{"compound": "InGaZnO4 in a low-density amorphous state at 4.75 g/cm³", "system": "O atom (bonded to 3 In and 1 Ga; 2.99 Å from the defect) at interstitial H (charge +1; as a hydroxyl; nearest metals Zn at 2.5 Å, In at 2.6 Å, Zn at 2.6 Å, In at 2.8 Å and In at 3.0 Å)", "method": "LAK on r2SCAN geometries", "remark": "such values missed their lab check; a learned potential made the glass", "¹⁷O QCC (C_Q) [MHz]": -3.89}